DFT results

| compound | space group | case | method | remark | result |
|---|---|---|---|---|---|
| Sr2MgGe2O7 melilite | - | Sb replacing Ge | r²SCAN with HSE06 band edges | - | number of singly occupied orbitals in the +1 charge state 0.00; number of singly occupied orbitals in the 0 charge state 1; number of singly occupied orbitals in the -1 charge state 0.00 |
| Mg3ZnO4 | No. 8 | O vacancy, Wyckoff position 2a (0.3, 0, 0.3) | r²SCAN with HSE06 band edges | further charges may be stable | number of singly occupied orbitals in the +2 charge state 0.00; number of singly occupied orbitals in the +1 charge state 1; number of singly occupied orbitals in the 0 charge state 0.00 |
| chalcopyrite MgSnAs2 | I-42d | As vacancy | r²SCAN+rVV10 with HSE06 band edges | - | number of singly occupied orbitals in the +1 charge state 0.00; number of singly occupied orbitals in the 0 charge state 1; number of singly occupied orbitals in the -1 charge state 0.00 |
| Sc11Nb3O24 | No. 1 | Ti replacing Nb, Wyckoff position 1a (0.1, 0.58, 0.29) | r²SCAN with HSE06 band edges | further charges may be stable | number of singly occupied orbitals in the +2 charge state 1; number of singly occupied orbitals in the +1 charge state 0.00; number of singly occupied orbitals in the -1 charge state 0.00 |
| rhombohedral SmOF | - | Cl replacing O | r²SCAN with HSE06 band edges | - | number of singly occupied orbitals in the +1 charge state 0.00; number of singly occupied orbitals in the 0 charge state 1; number of singly occupied orbitals in the -1 charge state 0.00 |
| Al2SbAs | No. 122 | Si replacing Al | r²SCAN+rVV10 with HSE06 band edges | - | number of singly occupied orbitals in the +1 charge state 0.00; number of singly occupied orbitals in the 0 charge state 1; number of singly occupied orbitals in the -1 charge state 0.00 |
| double perovskite Ba2ZnMoO6 | - | O vacancy | r²SCAN with HSE06 band edges | further charges may be stable | number of singly occupied orbitals in the +2 charge state 0.00; number of singly occupied orbitals in the +1 charge state 1 |
| CaV2O6 | No. 12 | Si replacing vanadium | r²SCAN with HSE06 band edges | further charges may be stable | number of singly occupied orbitals in the 0 charge state 1; number of singly occupied orbitals in the -1 charge state 0.00 |
| chalcopyrite GaAlN2 | - | N vacancy | r²SCAN with HSE06 band edges | - | number of singly occupied orbitals in the +3 charge state 0.00; number of singly occupied orbitals in the +2 charge state 1; number of singly occupied orbitals in the +1 charge state 0.00; number of singly occupied orbitals in the 0 charge state 1; number of singly occupied orbitals in the -1 charge state 0.00 |
| Ca2NbN3 | C2/c | N vacancy, site 8f at 0.14 0.44 0.06 | r²SCAN with HSE06 band edges | further charges may be stable | number of singly occupied orbitals in the +3 charge state 0.00; number of singly occupied orbitals in the +2 charge state 1; number of singly occupied orbitals in the +1 charge state 0.00 |
| 2H-WSe2 | No. 194 | interstitial B atom | r²SCAN+rVV10 with HSE06 band edges | further charges may be stable | number of singly occupied orbitals in the +1 charge state 0.00; number of singly occupied orbitals in the 0 charge state 1; number of singly occupied orbitals in the -1 charge state 0.00 |
| AgCoO2 | No. 194 | Co vacancy | r²SCAN with HSE06 band edges | - | number of singly occupied orbitals in the +1 charge state 0.00; number of singly occupied orbitals in the 0 charge state 3; number of singly occupied orbitals in the -1 charge state 2; number of singly occupied orbitals in the -2 charge state 1; number of singly occupied orbitals in the -3 charge state 0.00 |
| 15R-SiC | No. 160 | B replacing C, Wyckoff position 3a (0, 0, 0.05) | r²SCAN with HSE06 band edges | further charges may be stable | number of singly occupied orbitals in the 0 charge state 1; number of singly occupied orbitals in the -1 charge state 0.00 |
| Mg3BN3 | No. 194 | C replacing N, on the 4e position, fractional coordinates 0, 0, 0.08 | r²SCAN with HSE06 band edges | further charges may be stable | number of singly occupied orbitals in the 0 charge state 1; number of singly occupied orbitals in the -1 charge state 0.00 |
| Ta3N5 | No. 63 | Mo replacing Ta, Wyck. 8f, x/a = 0, y/b = 0.13, z/c = 0.56 | r²SCAN with HSE06 band edges | - | number of singly occupied orbitals in the +1 charge state 0.00; number of singly occupied orbitals in the 0 charge state 1; number of singly occupied orbitals in the -1 charge state 2 |
| YAlTeO6 | No. 163 | Al-on-Te antisite defect | r²SCAN with HSE06 band edges | further charges may be stable | number of singly occupied orbitals in the 0 charge state 3; number of singly occupied orbitals in the -2 charge state 1; number of singly occupied orbitals in the -3 charge state 0.00 |